First-principles data

Compound & Space group & Case & Method & Longest Lu–neighbour distance in the first coordination sphere [angstrom] & Average strain perpendicular to the loading direction [%] \\
\hline
LuTaS4 & C2/c & +1% uniaxial strain along [001] & HSE06 & 2.861 & -0.309 \\
fergusonite lutetium niobate & C2/c & +0.8% uniaxial strain parallel to [100] & r2SCAN & 2.369 & -0.314 \\
LiLu₂RuO₆ & P2₁/c & -1.6% uniaxial strain parallel to [010] & HSE06 & 2.877 & 0.792 \\
Lu₃HfPd₄ & Cm & +0.8% uniaxial strain parallel to [001] & r2SCAN & 2.994 & -0.312 \\